{"formula": "GeIrO₄", "sg": "Cmmm", "xc": "DFT-r2SCAN", "bulk modulus [GPa]": 267}
{"formula": "Hf4Al2CN", "sg": "P-3m1", "xc": "DFT-r2SCAN", "bulk modulus [GPa]": 154}